According to Boltzmann equation in PET-MAD, on a structure that the potential relaxed and DFT didn't, Mg4ZnBeN4 (P4/mmm) (temperature: 300, grain: 20) has an orientationally averaged κph at T = 300 K from the BTE with MLIP force constants of 34.45 W m⁻¹ K⁻¹, a highest principal lattice thermal conductivity at 300 K from the Peierls–Boltzmann equation with a machine-learned force field of 38.62 W m⁻¹ K⁻¹, a lattice thermal conductivity along the least conductive direction at 300 K (BTE, machine-learned potential) of 26.13 W m⁻¹ K⁻¹, a max-to-min anisotropy ratio of the phonon thermal conductivity at 300 K from BTE calculations with a machine-learned force field of 1.48, an isotropic average of κl at 300 K in the absence of isotopic disorder (MLFF-based Boltzmann transport calculation) of 37.23 W m⁻¹ K⁻¹ and an average fractional linewidth Γ/ω at T = 300 K from the phonon BTE with an ML potential of 0.81 %. At the DFT (r2SCAN) level, tetragonal Cu₁₄ZnSi₄ (I-42d, No. 122) shows a density of 7.90 g/cc, an E_hull (compound itself excluded from the hull) of 16 meV/atom, a crystal binding energy relative to isolated atoms of 4.00 eV per atom and a DOS at EF of 0.19 per eV per atom.